Computed values

substitutional Ge on the Ti site in amorphous Ti42C17N41, mean of the per-site values
functional: RPBE on r2SCAN geometries
remark: not checked against measurements; a learned potential made the glass
substitutional defect formation energy (bulk Ge and bulk Ti reservoirs): 4.38 eV

iridium (Ir) (Fm-3m), freestanding 0.68 nm thick membrane with (110) surface orientation, made, 5 atomic planes, ordered array of 9.5 F adatoms per nm² on the upper surface, at 300 K, current flow in the [001] direction
functional: PBEsol + non-self-consistent spin-orbit coupling on rescaled r2SCAN geometries
remark: not checked against measurements; functionals differ widely on its moments
width-normalized ballistic conductance: 8.12 G₀/nm
ballistic conductance per unit cross-sectional area: 0.929 ×10¹⁵ S/m²
area-normalized ballistic conductance relative to bulk: 0.477
conductivity normalised by its bulk value at the same constant τ: 0.196
ballistic conductance normalised by that of the bare film for the same transport direction: 0.863

B/P co-doped amorphous silica (3 B and 2 P per 14 Si, Si28B6P4O75 supercell), reaction P=O + H2O → P(OH)-OH of one molecule with one P=O bond, for the bond with the lowest-lying transition state identified
functional: PBE0-D3(BJ) on r2SCAN+rVV10 geometries
remark: barely checked against measurements; the glass is a bond-switching model; probably about 0.2 eV too low, to judge by coupled cluster on molecules; a higher saddle may lie on the way
activation energy relative to the molecule's lowest-energy state next to the bond: 0.55 eV

NO adsorbed on bare Ti(0001), coverage 0.84 per nm², intact
functional: r2SCAN+rVV10
remark: the slab's magnetism is unchecked; the slab's magnetism is probably much exaggerated; at best metastable, as a reacted form is lower in r2SCAN+rVV10
adsorption-induced deformation energy of the surface: 0.25 eV
E_def(adsorbate): 2.17 eV
interaction energy of the strained adsorbate and surface in the distortion/interaction analysis: -8.28 eV
nonlocal dispersion contribution to the adsorption energy: -0.18 eV
ΔZPE_ads: 0.04 eV
harmonic wavenumber of the highest-frequency adsorbate mode: 898 1/cm

CH3C(O)CHCHC(CC)CC* → CH2C(O)CHCHC(CC)CC* + H* on Ru(10-11)
functional: r2SCAN+rVV10//rev-vdW-DF2
remark: the same calculation in rev-vdW-DF2 missed its lab check; the barrier may be far too high, as the path may not begin at the reactant's lowest pose
intrinsic activation energy of the surface step, from the adsorbed reactant: 0.55 eV

6-atom Cu cluster on bare Si0.5Ge0.5(100), with buckled dimers (p(2×2)), most stable cluster geometry obtained, surface reaction not included
functional: r2SCAN+rVV10
remark: this method missed its lab check; an atom lies within the surface; rests on an intact structure that is metastable against reacting with the surface
energy to remove one atom from the cluster as an isolated adatom: 0.59 eV

isolated neutral Ar–Bi atom pair, lowest electronic state found, classical scattering, repulsive part of the potential, Ar projectile on a stationary Bi target, lab-frame energy
functional: scalar-relativistic r2SCAN
remark: not checked against measurements
elastic stopping cross section at 119 eV: 163 eV Å²
elastic stopping cross section at 357 eV: 292 eV Å²
elastic stopping cross section at 1191 eV: 511 eV Å²
elastic stopping cross section at 3573 eV: 780 eV Å²

ditantalum nitride (Ta2N) (P-31m), chlorine trapped by the tantalum vacancy, Cl with 5 Ta and 4 N neighbors
functional: DFT-r2SCAN
shortest chlorine-tantalum distance: 2.40 Å
shortest chlorine-nitrogen distance: 2.53 Å
Cl–vacancy distance (vacancy on the nearest ideal Ta site): 1.00 Å

wurtzite GaN (P63mc), N on Ga's site, net spin 1 μB at charge -1 and 2 μB at charge -2
functional: DFT-r2SCAN
remark: the spin is unsure; such values missed their lab check
emission bandwidth at 0 K for hole capture by a center of charge -2: 0.39 eV

GaN, layered hexagonal, buckling suppressed by constraint, cation-site dopants Mg (4.17%) and Nb (2.08%), fully relaxed Ga45Mg2NbN48 supercell, one special quasi-random structure
functional: HSE06 on r2SCAN+rVV10 geometries
remark: not checked against measurements
energy above the wurtzite phase: 432.2 meV per formula unit

aqueous Ge–O cleavage reaction between NH2OH (reacting at its O site) and Ge(OH)3-OGe(OH)3 (a molecular model of GeO2), 1 M etchant, 3 more waters treated explicitly, associative channel
functional: ωB97M-V/C-PCM//B3LYP-D4
remark: this method missed its lab check
maximum Gibbs energy rise from the reactants or any minimum to a later transition state at 25 °C: 54.9 kJ/mol
lg(k/s⁻¹) per bond from Eyring theory at 25 °C and c(etchant) = 1 mol/L: 3.2

the reaction Sc(C2H5)Cl2* → Sc(C2H4)Cl2* + H* on Al/Sc-terminated Al3Sc(111)
functional: rev-vdW-DF2
remark: this method missed its lab check; the barrier may be too low, as DFT didn't follow the whole path
intrinsic activation energy of the surface step, from the adsorbed reactant: 0.79 eV